formula & space group & system & method & remark & result \\
\hline
C at the Σ19 (116)[1-10] symmetric tilt grain boundary in bcc W & - & interstitial, 3.23 solute atoms per nm² & r2SCAN & - & shortest C-W contact 2.24 Å; C solute Bader net charge -1.67 e; normal expansion relative to the clean grain boundary 0.02 Å \\
hydroxylated monoclinic ZrO2(001) with 7.5 bridging OH/nm² & - & reaction O-H* + Ta(NMe2)5 → O-Ta(NMe2)4* + HNMe2 (first ligand exchange), 1.07 nm² simulation cell & RPBE//r2SCAN+rVV10 & r2SCAN+rVV10 missed its lab check on barriers; the path ends above the lowest product, and the step's own rise may be far lower & overall activation energy, largest rise from any state to a later one, with desorption included 1.83 eV \\
In-Ga-Zn oxide (amorphous, 10:1:1 metal atomic ratio) & - & Zn atom (neighbours O at 1.91, 1.98, 2.00 and 2.10 Å; nearest metal In at 3.00 Å), undefected host, quenched structure no. 7 & HSE06 ΔSCF on r2SCAN geometries & not checked against measurements; a learned potential made the glass & ΔE_B(Zn 2p) with respect to the pristine-film Zn average 0.04 eV \\
4H-SiC & P63mc & Sc substitutional on Si, 4H polytype, charge 0, spin 1/2, on the quasi-cubic site of Si, about Cs symmetry, nucleus: Si with 4 C at 1.86 to 1.89 Å, 4.5 Å from the atom with the most spin, mean of 2 alike & r2SCAN on HSE06 geometries & - & net unpaired spin inside the atomic Voronoi polyhedron 0.009 electrons \\